First-principles data

1. Ho₂NBrCl₂ in C2/m, no. 12: r2SCAN+rVV10 (remark: 4f levels left out) theoretical band gap 2.11 eV
2. Rb₂CrO₄ in Pnma, no. 62: HSE06 theoretical band gap 4.60 eV